Simulation summary

| Compound | Symmetry | System | Method | Result |
|---|---|---|---|---|
| S2Sb2Se | - | two-dimensional crystal, +3% biaxial strain in its plane | MACE-MPA-0 (machine-learned potential) | ΔE vs. the undeformed cell 6.597 meV atom⁻¹; average in-plane stress (tensile positive) 0.767 N/m |
| tetragonal InPdSb4 | #123 | - | HSE | computed band-gap energy 0.00 eV |